Cd1 O3 Pb1 (space group R-3, No. 148) / HISS+SOC / calculated lowest direct band-gap energy E<sub>dir</sub>: 2.225 eV / directionally averaged hole effective mass (harmonic mean): 1.201 m_0
rock-salt ScN (space group Fm-3m), +3% biaxial strain in the (110) plane, other dimensions held / DFT (PBEsol) / lowest optical-branch frequency at the BZ center (negative for an imaginary mode): 209.6 1/cm
K2 Pt1 S2 (space group Cmc2<sub>1</sub>, No. 36) / DFT (r2SCAN) (remark: without LO-TO splitting) / maximum zone-center phonon frequency (no LO-TO splitting): 351 1/cm
CaMg5Bi4 (space group P-3m1) / DFT (r2SCAN) / Debye characteristic temperature from elastic data: 198.3 K
Ag2 In1 Zr1 (space group P4mm, No. 99) / hybrid DFT (HSE06) / calculated band gap: 0.00 eV
Ba1 Ca1 In2 Zn2 (space group P-3m1, No. 164) / DFT (r2SCAN) / calculated band gap: 0.00 eV
As1 Ga2 N1 (space group R3m, No. 160) / hybrid DFT (HSE06) / calculated band gap: 0.00 eV
Bi2 Ca2 S1 Sr2 (space group I4/mmm, No. 139) / evGW0@r2SCAN / calculated band gap: 1.46 eV
Co1 Fe1 Si4 (space group I422, No. 97) / DFT (PBEsol) / C<sub>33</sub>: 370.1 GPa / C<sub>44</sub>: 105.0 GPa / maximum zone-centre phonon frequency ω<sub>max</sub> of the modelled cell: 442.8 1/cm / Poisson's ratio (Hill): 0.255 / longitudinal sound velocity v<sub>l</sub> (polycrystalline): 8.164 km s⁻¹ / shear sound speed (polycrystalline): 4.682 km s⁻¹
Bi1 Ge2 Sc1 Se5 (space group P3m1, No. 156) / HSE12s / DOS within ~0.2 eV of E<sub>F</sub>: 0.174 states/eV per atom
Al1 Ga1 Mg3 Se6 (space group R3m, No. 160), +3% uniaxial strain along [1-100] / HISS+SOC / calculated lowest direct band-gap energy E<sub>dir</sub>: 0.718 eV
O5 Sr1 Te1 Zn1 (space group C2/c, No. 15) / DFT (LDA) (remark: doubtful: it includes the strain energy of another functional's geometry) / heat of formation: -2.08 eV per atom
Se1 Te1 Zr2 (space group Imma, No. 74) / vdW-DF3-opt1 / calculated band gap: 0.00 eV
As2 B3 Ga1 Sb2 (space group Cm, No. 8), +2% uniaxial strain along [010] / DFT (PBEsol) / average volume per atom: 17.8 Å^3/atom
Cu1 Ti1 Zr1 (space group Imma, No. 74) / hybrid DFT (HSE06) / calculated band gap: 0.00 eV
SrNiGe2 (space group R-3m) / DFT (LDA) / DOS within ~0.2 eV of E<sub>F</sub>: 0.337 states/eV per atom / mean magnitude of the group velocity on the Fermi surface: 6.547 10⁵ m/s